SnCdTe2 [#166] was studied in LDA, where its D(E) averaged from about 0.2 eV below to about 0.2 eV above EF equals 0.284 states/eV per atom and its Fermi-surface average of vF equals 6.899 10⁵ m/s. Within LDA, an atomically thin sheet of TiSnS4 [#12] (2-layer-thick film) (remark: doubtful) is found to have a D(E) averaged from about 0.2 eV below to about 0.2 eV above EF of 0.177 states/eV per atom. VPBr [#156] was studied in PBE+D3(BJ), where its D(E) averaged from about 0.2 eV below to about 0.2 eV above EF equals 0.709 states/eV per atom, its Fermi-surface average of vF equals 1.593 10⁵ m/s, its spin polarization around the Fermi energy equals 95.85 % and its maximum spin magnetic moment on a single atom equals 0.909 μ_B. An atomically thin sheet of 6R-TaS2 (2-layer-thick film) was studied in PBE+D3(BJ), where its D(E) averaged from about 0.2 eV below to about 0.2 eV above EF equals 0.601 states/eV per atom. The (10-10) surface of hcp Ru [P63/mmc] (11.8 Å film) was studied in LDA, where its D(E) averaged from about 0.2 eV below to about 0.2 eV above EF equals 1.176 states/eV per atom. Within LDA, a slab cut parallel to the (110) plane of BN (t ≈ 9 Å, outermost B atoms replaced with In) is found to have a D(E) averaged from about 0.2 eV below to about 0.2 eV above EF of 0.234 states/eV per atom. Within r2SCAN, hexagonal MoP is found to have a D(E) averaged from about 0.2 eV below to about 0.2 eV above EF of 0.372 states/eV per atom and a Fermi-surface average of vF of 6.410 10⁵ m/s. CsCl-type CoSi(110) [#221] (7.8 Å thick film) was studied in vdW-DF, where its D(E) averaged from about 0.2 eV below to about 0.2 eV above EF equals 0.681 states/eV per atom, its spin polarization around the Fermi energy equals 0.54 % and its maximum spin magnetic moment on a single atom equals 0.229 μ_B. NbW(010) [#65] (4.5 Å thick film) was studied in r2SCAN, where its D(E) averaged from about 0.2 eV below to about 0.2 eV above EF equals 1.090 states/eV per atom. Within AM05, alpha-MoSi2(110) [#139] (4.6 Å thick film) is found to have a D(E) averaged from about 0.2 eV below to about 0.2 eV above EF of 0.833 states/eV per atom. Within PBEsol, CsCl-type SmCd [#221] is found to have a D(E) averaged from about 0.2 eV below to about 0.2 eV above EF of 4.360 states/eV per atom, a Fermi-surface average of vF of 0.839 10⁵ m/s, a spin polarization around the Fermi energy of 87.25 % and a maximum spin magnetic moment on a single atom of 5.506 μ_B. Within vdW-DF2, rocksalt TiC(110) (12.3 Å thick film) is found to have a D(E) averaged from about 0.2 eV below to about 0.2 eV above EF of 0.377 states/eV per atom. ordered NiSe0.5S0.5(11-20) [#187] (5.4 Å thick film) was studied in RPBE, where its D(E) averaged from about 0.2 eV below to about 0.2 eV above EF equals 0.837 states/eV per atom. Within PBE, a slab cut parallel to the (0001) plane of ordered Mg0.25Cd0.75 (t ≈ 10 Å, outermost Mg atoms replaced with Na) (remark: doubtful) is found to have a D(E) averaged from about 0.2 eV below to about 0.2 eV above EF of 0.374 states/eV per atom. Within rVV10, WC-type NbN(11-20) [#187] (4.4 Å thick film) is found to have a D(E) averaged from about 0.2 eV below to about 0.2 eV above EF of 0.974 states/eV per atom. Mn2CuAl(110) [#47] (8.6 Å thick film) was studied in PBEsol, where its D(E) averaged from about 0.2 eV below to about 0.2 eV above EF equals 0.787 states/eV per atom, its spin polarization around the Fermi energy equals -38.84 % and its maximum spin magnetic moment on a single atom equals 3.162 μ_B.